## Hg₄MgTe₅ (space group I4̄m2)
HSEsol results
theoretical electronic band gap: 0.46 eV

## HoRh3Si7 (space group R-3c), (11-26) surface
r²SCAN+rVV10 results
electron work function: 4.63 eV